DFT results

According to r²SCAN, W substituting for Cu at the coincidence interface of Al-terminated θ-CuAl₂(001) with Ta-terminated WC-type TaN(0001) (solute at its lowest-energy site, one per 1.08 nm², with TaN strained 0.1% and -3.7% to fit a 3:15 surface-cell match at 15° rotation) (remark: an idealized interface, with no sites tried inside the TaN) has a distance from the W solute to the nearest Al atom of 2.57 Å, a distance from the W solute to the nearest Cu atom of 2.60 Å, a Q_Bader(W solute) of -2.60 e and a W solute Voronoi volume of 14.1 Å3.